1. Ag3V4O12 in P1: r2SCAN+U formation energy per atom -1.77 eV per atom
2. CaMn2F6 in P42/mnm, (100) surface: r2SCAN+U surface energy per unit area 0.63 J m⁻²
3. Mn₆Co₅Ga in Pmmm, orthorhombic: r2SCAN bulk elastic modulus 151 GPa
4. LiYF4 in I41/a: r2SCAN shear modulus 34 GPa, modulus of elasticity in tension 90 GPa [lab value: shear modulus = 32 GPa, Young's modulus = 75 GPa (tetragonal, single crystal, 300 K)]
5. pyrochlore In₂Ir₂O₇: r2SCAN+DMFT at 600 K minimum of the magnetic-ion character at the VBM and at the CBM (DMFT, 0 if gapless or if the gap is set by a wide band) 0.00 %
6. Zr₆Rh₇Al₁₆ in Fm3̄m, cubic: r2SCAN mean atomic volume 15.9 Å³ per atom
7. Pb₂ZrTiO₆ (PZT 50/50) in I4mm, tetragonal: r2SCAN ρ_calc 7.94 g/cm^3, E_hull (compound itself excluded from the hull) 30 meV per atom, cohesive energy 5.90 eV per atom
8. Ni₃ZnB₂ in C2/m, monoclinic: r2SCAN ρ_calc 7.93 g/cm^3, E_hull (compound itself excluded from the hull) -14 meV per atom, cohesive energy 4.93 eV per atom, total density of states (TDOS) at EF 0.31 per eV per atom
9. PaN (protactinium nitride) in Fm3̄m, cubic: PBEsol bulk elastic modulus 241 GPa
10. Ca3N2 in R-3c: diffusion Monte Carlo on cohesion (with LDA's fixed nodes) DMC atomization energy per atom 3.88 eV per atom
11. cubic antiperovskite Ba₃AsN: AFQMC on the volume (with the RPA's size correction and r2SCAN's curve) bulk modulus K calculated with AFQMC 45.2 GPa, AFQMC equilibrium volume 31.69 Å³ per atom
12. zinc-blende ZnSe in F-43m: HSE06 calculated band gap 2.42 eV [lab value: band gap = 2.58 eV (298 K)]
13. AlAsO₄ (aluminium arsenate) in I4̄, tetragonal: diffusion Monte Carlo on cohesion (with LDA's fixed nodes, against r2SCAN+rVV10) diffusion Monte Carlo correction to the cohesive energy -0.02 eV per atom
14. Cr3PdN in P-4m2: r2SCAN maximum on-site magnetic moment 2.60 μB, magnetic polarization J 0.00 T, magnitude of the spin polarization at the Fermi level 0.00 %, energy gain of the FM state over the most stable alternative spin configuration -428 meV per magnetic atom
15. MgBe2Te3 in Cc: diffusion Monte Carlo on cohesion (with LDA's fixed nodes, against r2SCAN+rVV10) diffusion Monte Carlo correction to the cohesive energy -0.20 eV per atom
16. CoC₆H₂O₄N₂·4H₂O in C2/c, monoclinic: r2SCAN+rVV10 formation energy per atom -0.76 eV per atom
17. Ca₂RhO₄ in Cmce, orthorhombic: r2SCAN ρ_calc 4.74 g/cm^3, E_hull (compound itself excluded from the hull) 49 meV per atom, cohesive energy 5.23 eV per atom, total density of states (TDOS) at EF 0.41 per eV per atom
18. Ba₂CuIrO₆ in I4/m, tetragonal: r2SCAN mean atomic volume 13.3 Å³ per atom
19. HfV₃O₉ in Cc, monoclinic: r2SCAN+U shear modulus 25 GPa, modulus of elasticity in tension 62 GPa
20. Cs₃Co₂F₉ in C2/c, monoclinic: HSE06 total magnetic moment per atom 0.00 μB/atom
21. Sc2Au in Pnma, (012) surface: r2SCAN workfunction 3.43 eV
22. Zr2NiAl3 in R-3m: PBEsol mean atomic volume 16.3 Å³ per atom
23. perovskite GdTiO₃: r2SCAN+U shear modulus 76 GPa, modulus of elasticity in tension 200 GPa
24. MgCr₂Se₄ in Fd3̄m, cubic: HSE06 calculated minimum direct band gap 2.16 eV